{"compound": "monoclinic chromium difluoride dioxide (CrO2F2)", "space_group": "#14", "method": "r2SCAN+rVV10", "per-atom electron population of the occupied Cr(3d) states": 3.8, "occupied Cr 3d band center relative to the valence band maximum [eV]": -3.60, "per-atom electron population of the occupied O(2p) states": 4.3, "occupied O 2p band center relative to the valence band maximum [eV]": -1.96, "per-atom electron population of the occupied F(2p) states": 5.5, "occupied F 2p band center relative to the valence band maximum [eV]": -3.02}
{"compound": "tetragonal Ru3 Sc1 V2", "space_group": "#123", "method": "r2SCAN meta-GGA", "per-atom electron population of the occupied Sc(3d) states": 1.9, "band center ε_3d − E_F of occupied Sc states [eV]": -2.61, "per-atom electron population of the occupied V(3d) states": 3.7, "band center ε_3d − E_F of occupied V states [eV]": -2.89, "per-atom electron population of the occupied Ru(4d) states": 7.4, "band center ε_4d − E_F of occupied Ru states [eV]": -3.25}
{"compound": "rhombohedral La2 Mn2 Ni15", "space_group": "#166", "method": "r2SCAN meta-GGA", "per-atom electron population of the occupied Ni(3d) states": 8.8, "band center ε_3d − E_F of occupied Ni states [eV]": -2.06}
{"compound": "Ag9Zn2Sn", "space_group": "P4/mmm", "method": "r2SCAN meta-GGA", "per-atom electron population of the occupied Sn(5p) states": 3.2, "band center ε_5p − E_F of occupied Sn states [eV]": -3.28}